Formula	System	Functional	Remark	²⁹Si isotropic hf coupling (Axx + Ayy + Azz)/3 [MHz]	²⁹Si dipolar hyperfine coupling T (A∥ = a_iso + 2T) [MHz]
Si	Sn_{Si}-N_{i} pair, charge 0, spin 1/2, about Cs symmetry, nucleus: Si with 1 N at 1.76 Å and 3 Si at 2.33 to 2.44 Å, 3.05 Å from the atom with the most spin	DD-PBE0 on HSE06 geometries	sensitive to the k-mesh; the isotropic part lacks core polarization	-45.6	-0.61